{"compound": "TaW4", "space_group": "I4/m, No. 87", "method": "r2SCAN meta-GGA", "modulus of rigidity (G) [GPa]": 137, "Young's modulus E [GPa]": 355, "expt.": "Ta0.2W0.8 (alloy, Im-3m): Young's modulus 321 GPa (polycrystal, powder metallurgy, read from smoothed curve)"}
{"compound": "CoHf(BO3)2", "space_group": "R-3, No. 148", "method": "r2SCAN+U", "net magnetization [μ_B/atom]": 0.0}